Computed values

optB88-vdW predicts that neutral C in an interstitial position in tetragonal MgLaSn in P4/nmm (24-atom supercell, referenced to the pure elements) (remark: doubtful: it includes the strain energy of another functional's geometry) has a ΔEf of 0.9 eV.
mBEEF predicts that a neutral Te vacancy (site 4 of 5) in CdHg3ZnTe5 in Cm (30-atom cell, from the pure elements) (remark: doubtful: it includes the strain energy of another functional's geometry) has a ΔEf of 2.7 eV.
DFT (r2SCAN) gives a neutral vacant Ni site in orthorhombic La2FeNiGe4 in Amm2 (32-atom supercell, referenced to the pure elements) a ΔEf of 1.0 eV.
MS-PBEl gives neutral antisite Se on the Te sublattice (site 7 of 7) in trigonal Zr3TiSeTe7 in P3m1 (36-atom supercell, referenced to the pure elements) (remark: doubtful: it includes the strain energy of another functional's geometry) a ΔEf of -0.4 eV.
DFT (r2SCAN) gives a neutral O interstitial in Mo4P3As5 in Cm (36-atom cell, from the pure elements) a ΔEf of -1.1 eV.
r2SCAN+rVV10 gives neutral antisite Ni on the Sn sublattice (site 2 of 2) in orthorhombic Ni3Ag3Sn2 in Pmm2 (32-atom supercell, referenced to the pure elements) a ΔEf of 1.1 eV.
r2SCAN+rVV10 gives a neutral vacant In site (site 2 of 2) in tetragonal CdIn2Se4 in I-42m (28-atom supercell, referenced to the pure elements) a ΔEf of 4.2 eV.
DFT (r2SCAN) gives a neutral vacant In site (site 3 of 6) in monoclinic In6GaP5As2 in Cm (42-atom supercell, referenced to the pure elements) (remark: doubtful) a ΔEf of 3.5 eV.
DFT (LDA) gives neutral antisite Ga on the As sublattice (next to 2 Al and 2 Ga) in monoclinic GaAl5P4As2 in Cm (36-atom supercell, referenced to the pure elements) (remark: doubtful: it includes the strain energy of another functional's geometry) a ΔEf of 2.6 eV.
r2SCAN+D3(BJ) gives the neutral N self-interstitial in monoclinic Ga7AlN5P3 in Pm (32-atom supercell, referenced to the pure elements) (remark: doubtful: it includes the strain energy of another functional's geometry) a ΔEf of 2.3 eV.
PET-OMat-S+D3(BJ) (machine-learned potential) gives a neutral vacant C site (5-fold site) in orthorhombic RbC in Pnma (32-atom simulation cell, Rb-rich chemical potentials) a ΔEf of 4.0 eV.
optPBE-vdW predicts that neutral antisite Fe on the Pt sublattice in tetragonal FeCo2PtN in P4/mmm (30-atom supercell, referenced to the pure elements) (remark: doubtful: it includes the strain energy of another functional's geometry) has a ΔEf of 0.3 eV.
DFT (r2SCAN) predicts that neutral antisite Si on the Pd sublattice (site 1 of 3) in tetragonal Sr2MgPd4Si3 in P-4m2 (40-atom supercell, referenced to the pure elements) has a ΔEf of 0.9 eV.
DFT-PBEsol gives neutral antisite Mg on the Na sublattice (site 3 of 4) in monoclinic Na4MgSi2Se6 in C2 (26-atom supercell, referenced to the pure elements) a ΔEf of 1.6 eV.
DFT (r2SCAN) gives a neutral La vacancy in SrCa2LaRu in P4/mmm (30-atom cell, from the pure elements) a ΔEf of 2.3 eV.
r2SCAN+D3(BJ)-ATM gives neutral N in an interstitial position in tetragonal Pd9Au2Ag in P4/mmm (24-atom supercell, referenced to the pure elements) a ΔEf of 2.5 eV.
DFT (r2SCAN) predicts that neutral antisite Zr on the In sublattice in tetragonal Zr2PdCu3In2 in P-4m2 (32-atom supercell, referenced to the pure elements) has a ΔEf of 1.2 eV.
N12 gives a neutral vacant Ge site in hexagonal LaAl3Ge2 in P63/mmc (48-atom supercell, referenced to the pure elements) (remark: doubtful: it includes the strain energy of another functional's geometry) a ΔEf of 1.6 eV.
r2SCAN+rVV10 gives a neutral vacant Ba site (6-fold site) in rhombohedral Ba2SrCr2O8 in R3m (26-atom supercell, referenced to the pure elements) a ΔEf of 6.3 eV.
DFT (LDA) gives neutral antisite Ti on the Zr sublattice in monoclinic Sr2ZrTiO6 in C2/m (40-atom supercell, referenced to the pure elements) (remark: doubtful: it includes the strain energy of another functional's geometry) a ΔEf of 1.1 eV.
PET-OMat-S (machine-learned potential) gives a neutral vacant Ga site (7-fold site) in cubic Ni3Ga7 in Im-3m (40-atom simulation cell, Ga-rich chemical potentials) a ΔEf of 1.3 eV.
PET-OMat-S (machine-learned potential) gives neutral antisite K on the Na sublattice (site 1 of 2) in orthorhombic KNa4I5 in Immm (30-atom supercell, referenced to the pure elements) a ΔEf of -0.3 eV.
vdW-DF2 predicts that neutral antisite Mg on the Cu sublattice (site 3 of 3) in tetragonal Mg4RhCu3 in P4/mmm (32-atom supercell, referenced to the pure elements) (remark: doubtful: it includes the strain energy of another functional's geometry) has a ΔEf of 1.1 eV.
BEEF-vdW predicts that neutral antisite Zr on the Sb sublattice in hexagonal Zr4AlC2Sb in P-6m2 (32-atom supercell, referenced to the pure elements) (remark: doubtful: it includes the strain energy of another functional's geometry) has a ΔEf of 1.6 eV.